Relaxed structures from a DFT study of Be on Ga's site at the perfect basal screw dislocation in GaN (P63mc)

They can include metastable forms and reference structures, such as a clean host or a free molecule. Learned potentials proposed many of the starting structures, and made any amorphous part.

The defect in the dipole's cell (BeGa287N288, charge -1), relaxed in r2SCAN:
576
Lattice="16.6421 -15.5336 1.5917 16.5744 15.5336 -1.592 0 0 12.7345" pbc="T T T"
N 23.269 7.429 -0.697
Ga 10.367 8.076 -0.617
N 12.208 7.443 -0.471
Ga 21.434 8.084 -0.525
N 21.436 10.04 -0.499
Ga 12.214 10.664 -0.475
N 21.424 4.879 -0.422
Ga 12.218 5.496 -0.418
N 17.735 7.46 -0.413
Ga 15.895 8.092 -0.4
N 15.899 10.042 -0.397
Ga 17.737 10.681 -0.396
Ga 21.406 2.926 -0.276
N 15.901 4.865 -0.32
Ga 17.738 5.509 -0.335
N 17.736 12.632 -0.318
Ga 15.895 13.268 -0.288
N 12.202 2.259 -0.19
N 17.725 2.278 -0.158
Ga 15.894 2.914 -0.159
N 15.943 -0.315 0.119
Ga 17.782 0.33 0.079
N 21.46 -0.315 0.152
Ga 12.242 0.314 0.173
Ga 23.266 0.345 0.151
N 3.86 2.276 0.212
Ga 29.736 2.911 0.204
N 17.779 -2.895 0.307
Ga 15.94 -2.265 0.286
N 12.247 -2.923 0.383
Ga 21.487 -2.264 0.402
N 10.431 -0.328 0.373
N 26.017 2.236 0.39
Ga 10.414 -2.273 0.528
N 10.404 -5.508 0.649
Ga 7.607 2.903 0.564
N 7.61 4.851 0.615
Ga 26.047 5.476 0.629
Ga 23.316 -4.846 0.668
N 23.308 -2.906 0.662
Ga 6.701 -4.854 0.934
Ga 24.201 8.074 0.874
N 27.021 -5.515 0.96
N 6.69 -2.897 0.962
Ga 24.223 2.878 1.011
N 24.217 4.84 0.966
Ga 9.442 5.487 0.967
N 9.431 7.435 0.96
Ga 27.037 -2.283 1.094
N 20.498 7.462 1.082
Ga 13.133 8.084 1.129
N 13.14 10.03 1.123
Ga 20.504 10.677 1.11
N 28.873 -2.927 1.224
Ga 4.854 -2.273 1.175
N 9.391 2.244 1.241
N 13.144 4.856 1.197
Ga 20.5 5.511 1.171
N 14.974 7.452 1.192
Ga 18.659 8.095 1.172
N 18.662 10.047 1.187
Ga 14.974 10.676 1.199
N 27.09 -0.345 1.298
Ga 6.644 0.349 1.32
N 18.661 4.874 1.262
Ga 14.979 5.502 1.258
N 14.98 12.624 1.29
Ga 18.657 13.268 1.282
N 4.838 -0.321 1.394
Ga 28.873 0.316 1.449
N 14.967 2.269 1.447
N 20.472 2.278 1.356
Ga 13.134 2.909 1.391
Ga 18.649 2.921 1.412
N 32.54 -0.315 1.47
Ga 1.149 0.33 1.489
N 15.002 -13.26 1.732
N 18.698 -0.31 1.704
Ga 15.008 0.32 1.693
Ga 20.531 0.341 1.701
Ga 18.678 -12.609 1.757
N 13.181 -0.325 1.777
N 28.823 2.265 1.795
Ga 4.793 2.928 1.844
N 18.698 -10.659 1.914
Ga 15.011 -10.031 1.923
N 15.013 -2.908 1.895
Ga 13.175 -2.275 1.946
Ga 18.704 -2.26 1.892
N 13.177 -10.673 1.99
Ga 20.535 -10.017 2.001
N 15.01 -8.079 1.991
Ga 18.697 -7.433 2.007
N 18.702 -5.484 1.993
Ga 15.013 -4.858 1.987
N 20.538 -2.895 1.996
Ga 9.446 0.315 1.955
N 6.588 2.241 2.028
Ga 26.987 2.899 1.964
N 20.536 -8.07 2.096
Ga 13.166 -7.452 2.059
N 13.174 -5.501 2.071
Ga 20.545 -4.846 2.066
N 24.338 -0.322 2.081
N 9.464 -8.098 2.234
N 9.464 -2.911 2.161
N 26.996 4.85 2.185
Ga 6.662 5.492 2.197
Ga 24.237 -7.449 2.309
N 24.246 -5.501 2.283
Ga 9.472 -4.864 2.253
Ga 24.263 -2.246 2.257
N 7.634 -5.5 2.502
Ga 26.084 -4.863 2.534
Ga 7.641 -2.26 2.543
N 23.267 7.441 2.488
N 26.083 -2.922 2.641
N 10.385 4.847 2.6
Ga 23.272 5.481 2.566
Ga 10.364 8.081 2.566
N 23.201 2.249 2.729
N 12.205 7.446 2.713
Ga 21.432 8.089 2.659
N 21.436 10.044 2.685
Ga 12.208 10.669 2.708
N 3.921 -2.903 2.766
Ga 29.782 -2.272 2.843
N 7.689 -0.316 2.756
Ga 10.376 2.904 2.831
N 21.426 4.88 2.761
Ga 12.216 5.498 2.765
Ga 17.737 5.509 2.847
N 17.734 7.46 2.77
Ga 15.894 8.092 2.784
N 15.898 10.042 2.789
Ga 17.736 10.682 2.788
Ga 26.057 0.302 2.871
Ga 21.406 2.926 2.91
N 15.9 4.865 2.863
N 17.734 12.632 2.867
Ga 15.893 13.268 2.899
N 29.801 -0.325 3.026
Ga 3.9 0.34 3.036
N 12.202 2.259 2.992
N 17.72 2.277 3.024
Ga 15.89 2.915 3.024
N 2.077 -0.315 3.056
Ga 31.615 0.324 3.086
N 17.758 -13.256 3.327
Ga 15.924 -12.616 3.338
N 15.931 -0.317 3.304
Ga 17.762 0.33 3.268
N 21.446 -0.316 3.355
Ga 12.243 0.314 3.354
Ga 23.254 0.354 3.446
N 3.86 2.276 3.396
Ga 29.745 2.912 3.394
N 15.938 -10.666 3.502
Ga 17.773 -10.022 3.512
N 17.772 -2.899 3.493
Ga 15.935 -2.267 3.471
N 21.462 -10.656 3.595
Ga 12.251 -10.038 3.607
N 17.773 -8.072 3.592
Ga 15.932 -7.441 3.583
N 15.937 -5.491 3.582
Ga 17.777 -4.849 3.576
N 12.248 -2.921 3.566
Ga 21.471 -2.266 3.592
N 10.431 -0.328 3.555
N 26.007 2.248 3.555
N 12.241 -8.084 3.66
Ga 21.466 -7.436 3.703
N 21.471 -5.487 3.678
Ga 12.246 -4.869 3.668
Ga 10.415 -2.273 3.711
Ga 7.608 2.904 3.749
Ga 10.398 -7.457 3.809
N 10.405 -5.502 3.833
Ga 23.312 -4.843 3.849
N 23.3 -2.896 3.833
N 7.611 4.852 3.799
Ga 26.051 5.486 3.813
N 23.302 -8.091 3.88
N 27.014 -5.505 4.142
Ga 6.701 -4.853 4.116
N 6.691 -2.896 4.145
N 9.428 7.442 4.143
Ga 24.201 8.081 4.059
Ga 24.217 2.901 4.199
N 24.218 4.856 4.151
Ga 9.441 5.491 4.151
Ga 27.021 -2.267 4.273
N 20.497 7.464 4.264
Ga 13.129 8.088 4.313
N 13.134 10.035 4.307
Ga 20.504 10.679 4.294
N 28.857 -2.92 4.406
Ga 4.855 -2.272 4.358
N 9.391 2.244 4.425
N 13.142 4.858 4.381
N 18.657 4.876 4.444
Ga 14.976 5.504 4.441
Ga 20.497 5.513 4.353
N 14.97 7.454 4.375
Ga 18.658 8.096 4.355
N 18.663 10.047 4.37
Ga 14.969 10.679 4.382
N 27.045 -0.327 4.455
Ga 6.645 0.349 4.503
N 20.46 2.28 4.536
N 14.969 12.628 4.474
Ga 18.658 13.269 4.465
N 4.839 -0.32 4.577
Ga 28.847 0.317 4.627
N 14.963 2.27 4.63
Ga 13.131 2.91 4.575
Ga 18.641 2.924 4.595
N 32.537 -0.316 4.662
Ga 1.147 0.33 4.676
N 15.008 -13.26 4.919
Ga 18.678 -12.609 4.942
N 18.679 -0.312 4.889
Ga 15 0.321 4.878
Ga 20.505 0.344 4.893
N 13.175 -0.325 4.962
N 28.814 2.266 4.975
Ga 4.793 2.929 5.028
N 18.697 -10.658 5.099
Ga 15.015 -10.03 5.109
N 15.011 -2.909 5.08
Ga 13.173 -2.275 5.131
Ga 18.695 -2.261 5.078
Ga 9.447 0.315 5.139
Ga 26.979 2.902 5.143
N 13.182 -10.672 5.176
Ga 20.534 -10.016 5.186
N 15.011 -8.079 5.176
Ga 13.168 -7.45 5.245
Ga 18.696 -7.433 5.192
N 18.7 -5.485 5.178
Ga 15.012 -4.859 5.172
N 20.529 -2.897 5.184
N 24.303 -0.314 5.215
N 6.589 2.241 5.212
N 20.536 -8.068 5.282
N 13.174 -5.5 5.255
Ga 20.542 -4.846 5.254
N 9.464 -2.909 5.345
N 9.464 -8.091 5.416
Ga 9.473 -4.862 5.438
Ga 24.248 -2.25 5.438
N 26.995 4.852 5.366
Ga 6.662 5.495 5.381
Ga 24.234 -7.441 5.494
N 24.24 -5.49 5.467
N 7.634 -5.495 5.686
Ga 26.078 -4.852 5.718
Ga 7.641 -2.26 5.727
N 23.265 7.446 5.671
N 26.07 -2.909 5.82
N 10.384 4.848 5.782
Ga 23.268 5.489 5.751
Ga 10.36 8.09 5.751
Ga 21.429 8.092 5.842
N 3.922 -2.901 5.949
N 7.689 -0.315 5.939
N 23.19 2.251 5.893
N 21.422 4.884 5.942
Ga 12.215 5.5 5.949
N 12.202 7.45 5.897
N 21.435 10.046 5.868
Ga 12.201 10.675 5.893
Ga 29.768 -2.268 6.028
Ga 10.375 2.905 6.014
N 15.897 4.867 6.046
Ga 17.733 5.512 6.03
N 17.733 7.462 5.953
Ga 15.893 8.094 5.967
N 15.898 10.043 5.97
Ga 17.736 10.682 5.971
N 17.734 12.633 6.048
Ga 26.04 0.317 6.053
Ga 21.395 2.929 6.088
Ga 15.893 13.269 6.079
N 2.08 -0.315 6.239
N 29.769 -0.321 6.212
Ga 3.902 0.34 6.219
N 12.201 2.259 6.177
N 17.711 2.279 6.206
Ga 15.884 2.917 6.207
Ga 31.594 0.323 6.271
N 17.758 -13.256 6.513
Ga 15.924 -12.617 6.527
N 15.922 -0.317 6.488
N 21.429 -0.308 6.525
Ga 12.242 0.314 6.54
Ga 17.75 0.332 6.454
Ga 23.242 0.357 6.619
N 3.861 2.276 6.58
Ga 29.733 2.906 6.581
N 15.939 -10.666 6.689
Ga 17.774 -10.021 6.698
N 17.771 -2.899 6.681
Ga 15.933 -2.267 6.657
N 10.431 -0.328 6.74
N 25.988 2.254 6.724
N 21.463 -10.655 6.779
Ga 12.25 -10.039 6.792
N 12.241 -8.085 6.844
N 17.774 -8.071 6.778
Ga 15.932 -7.441 6.769
N 15.937 -5.491 6.767
Ga 17.777 -4.848 6.762
N 12.248 -2.921 6.751
Ga 21.463 -2.256 6.777
Ga 21.467 -7.429 6.889
N 21.471 -5.478 6.866
Ga 12.245 -4.869 6.853
Ga 10.415 -2.273 6.896
Ga 7.608 2.903 6.932
Ga 10.398 -7.457 6.996
N 10.405 -5.502 7.018
Ga 23.311 -4.826 7.038
N 23.295 -2.876 7.022
N 7.61 4.851 6.981
Ga 26.045 5.478 6.997
N 23.301 -8.088 7.063
Ga 24.2 8.078 7.245
N 27.006 -5.495 7.326
Ga 6.701 -4.852 7.301
N 6.691 -2.895 7.329
N 24.211 4.856 7.33
Ga 9.44 5.491 7.333
N 9.427 7.44 7.324
Ga 24.189 2.902 7.379
N 20.495 7.466 7.447
Ga 4.855 -2.272 7.542
Ga 26.998 -2.253 7.464
Ga 20.493 5.516 7.535
Ga 13.131 8.089 7.495
Ga 18.657 8.097 7.538
N 13.137 10.036 7.485
Ga 20.503 10.679 7.478
N 28.841 -2.913 7.591
N 9.391 2.244 7.608
N 13.142 4.858 7.563
N 18.652 4.881 7.626
Ga 14.977 5.504 7.626
N 14.971 7.454 7.558
N 18.662 10.048 7.553
Ga 14.972 10.679 7.564
Ga 18.658 13.269 7.648
N 26.981 -0.318 7.658
Ga 6.645 0.349 7.687
N 20.444 2.288 7.709
N 14.975 12.626 7.653
N 4.839 -0.32 7.761
N 32.539 -0.316 7.836
Ga 28.801 0.311 7.822
N 14.964 2.271 7.816
Ga 13.132 2.911 7.759
Ga 18.632 2.929 7.775
Ga 1.147 0.331 7.855
N 14.999 -13.261 8.103
Ga 18.679 -12.609 8.126
N 13.176 -0.325 8.148
N 18.67 -0.311 8.068
Ga 15.002 0.322 8.066
Ga 20.49 0.35 8.07
N 28.797 2.261 8.16
Ga 4.794 2.928 8.211
N 18.699 -10.658 8.283
Ga 15.011 -10.032 8.294
N 15.01 -2.909 8.266
Ga 13.173 -2.275 8.316
Ga 18.7 -2.258 8.265
Ga 9.447 0.315 8.323
Ga 26.957 2.88 8.329
N 13.178 -10.676 8.362
Ga 20.535 -10.015 8.369
N 15.009 -8.08 8.361
Ga 13.166 -7.452 8.43
Ga 18.699 -7.429 8.376
N 13.173 -5.501 8.44
N 18.705 -5.479 8.363
Ga 15.011 -4.858 8.357
Ga 20.548 -4.829 8.444
N 20.539 -2.877 8.38
N 24.176 -0.248 8.435
N 6.589 2.24 8.395
N 20.536 -8.068 8.465
N 9.464 -2.911 8.53
N 9.462 -8.096 8.6
N 24.238 -5.488 8.649
Ga 9.472 -4.863 8.623
Ga 24.211 -2.177 8.65
N 26.985 4.836 8.55
Ga 6.662 5.493 8.563
Ga 24.234 -7.438 8.677
N 7.634 -5.496 8.871
Ga 26.068 -4.833 8.903
Ga 7.641 -2.26 8.911
Ga 23.265 5.478 8.938
N 23.264 7.439 8.856
Ga 10.364 8.085 8.927
N 26.047 -2.886 9.011
N 23.149 2.203 9.019
N 10.385 4.847 8.965
Ga 21.43 8.088 9.026
N 3.922 -2.901 9.133
N 7.689 -0.316 9.124
N 21.415 4.887 9.123
Ga 12.216 5.499 9.132
N 12.205 7.447 9.079
N 17.734 7.462 9.138
N 21.434 10.043 9.052
Ga 12.208 10.672 9.073
Ga 29.775 -2.267 9.205
Ga 10.376 2.905 9.198
N 15.899 4.867 9.23
Ga 17.735 5.512 9.216
Ga 15.894 8.094 9.151
N 15.898 10.043 9.153
Ga 17.736 10.682 9.155
N 17.735 12.633 9.232
Ga 25.912 0.31 9.303
Be 23.003 0.511 9.276
Ga 21.39 2.934 9.259
Ga 15.894 13.269 9.261
N 2.079 -0.314 9.42
N 29.788 -0.321 9.373
Ga 3.902 0.34 9.402
Ga 31.604 0.325 9.443
N 12.202 2.259 9.361
N 17.718 2.281 9.394
Ga 15.889 2.916 9.393
Ga 17.763 0.333 9.644
N 17.757 -13.256 9.695
Ga 15.922 -12.617 9.708
N 15.931 -0.315 9.675
N 21.527 -0.236 9.653
Ga 12.242 0.314 9.725
Ga 15.935 -2.265 9.841
N 3.86 2.275 9.763
Ga 29.73 2.909 9.758
N 15.939 -10.666 9.871
Ga 17.773 -10.02 9.88
Ga 17.778 -4.845 9.945
N 12.247 -2.922 9.935
N 17.772 -2.895 9.866
N 10.431 -0.328 9.924
N 25.97 2.241 9.921
N 21.463 -10.656 9.962
Ga 12.24 -10.045 9.975
N 12.236 -8.09 10.028
N 17.774 -8.07 9.961
Ga 15.933 -7.44 9.952
N 15.938 -5.49 9.95
N 21.476 -5.483 10.045
Ga 12.243 -4.871 10.037
Ga 21.509 -2.187 9.951
Ga 21.468 -7.431 10.071
Ga 10.414 -2.273 10.079
Ga 7.608 2.903 10.115
N 23.302 -8.09 10.245
Ga 10.393 -7.464 10.181
N 10.403 -5.507 10.202
Ga 23.313 -4.821 10.22
N 23.308 -2.878 10.224
N 7.611 4.851 10.165
Ga 26.025 5.455 10.179
Ga 24.199 8.075 10.427
N 27.015 -5.503 10.495
Ga 6.7 -4.853 10.485
N 6.69 -2.896 10.513
Ga 24.155 2.797 10.533
N 24.196 4.797 10.505
Ga 9.442 5.49 10.517
N 9.431 7.439 10.508
Ga 27.023 -2.256 10.641
N 20.497 7.463 10.633
Ga 4.854 -2.273 10.726
N 13.144 4.856 10.747
Ga 20.497 5.511 10.722
N 14.973 7.452 10.742
Ga 13.132 8.085 10.678
Ga 18.659 8.096 10.723
N 13.139 10.031 10.669
N 18.662 10.047 10.737
Ga 14.973 10.677 10.748
Ga 20.504 10.677 10.662
N 28.862 -2.92 10.769
N 27.062 -0.323 10.802
N 9.391 2.244 10.792
N 18.657 4.878 10.812
Ga 14.979 5.503 10.81
N 14.979 12.626 10.838
Ga 18.658 13.268 10.832
N 4.838 -0.32 10.944
Ga 6.644 0.349 10.87
N 20.469 2.298 10.901
Ga 13.134 2.91 10.943
N 32.539 -0.315 11.017
Ga 1.148 0.33 11.038
Ga 28.849 0.319 10.981
N 14.966 2.27 11
Ga 18.647 2.925 10.963
N 18.722 -0.301 11.244
Ga 15.005 0.322 11.25
Ga 20.573 0.358 11.209
N 14.997 -13.259 11.284
Ga 18.678 -12.609 11.308
N 13.179 -0.325 11.331
N 28.802 2.267 11.341
N 15.011 -2.909 11.449
Ga 18.715 -2.25 11.44
Ga 4.793 2.928 11.394
N 13.176 -10.675 11.542
N 18.698 -10.659 11.465
Ga 15.01 -10.031 11.475
N 15.009 -8.08 11.543
N 18.707 -5.478 11.544
Ga 15.012 -4.859 11.54
N 20.55 -2.875 11.536
Ga 13.174 -2.275 11.499
Ga 9.446 0.315 11.507
Ga 26.954 2.883 11.514
Ga 20.535 -10.016 11.552
N 20.536 -8.07 11.646
Ga 13.165 -7.454 11.611
Ga 18.7 -7.429 11.559
N 13.173 -5.503 11.623
Ga 20.551 -4.829 11.612
N 6.589 2.24 11.579
N 9.463 -2.911 11.713
N 24.482 -0.38 11.723
N 26.984 4.839 11.732
Ga 6.662 5.492 11.747
N 9.456 -8.111 11.784
N 24.248 -5.495 11.83
Ga 9.471 -4.864 11.806
Ga 24.296 -2.251 11.836
Ga 24.236 -7.443 11.858
N 7.633 -5.499 12.054
Ga 26.094 -4.869 12.085
Ga 7.641 -2.26 12.094
N 10.386 4.846 12.149
Ga 23.276 5.462 12.109
N 26.115 -2.944 12.196
N 3.922 -2.903 12.317
N 7.689 -0.316 12.307
N 23.199 2.244 12.268
Ga 29.779 -2.27 12.388
Ga 10.376 2.904 12.381
Ga 26.102 0.268 12.469
N 2.079 -0.315 12.604
N 29.793 -0.321 12.561
Ga 3.901 0.34 12.586
Ga 31.611 0.324 12.629
N 17.757 -13.256 12.878
Ga 15.922 -12.617 12.889
N 15.938 -10.666 13.053
N 21.463 -10.656 13.145
Ga 17.773 -10.021 13.062
N 17.774 -8.071 13.142
Ga 15.933 -7.44 13.134
N 15.939 -5.49 13.132
Ga 17.78 -4.845 13.125
Ga 12.239 -10.045 13.156
N 12.237 -8.089 13.21
N 21.472 -5.484 13.225
Ga 12.243 -4.871 13.219
Ga 21.467 -7.434 13.252
N 23.302 -8.091 13.428
Ga 10.393 -7.465 13.359
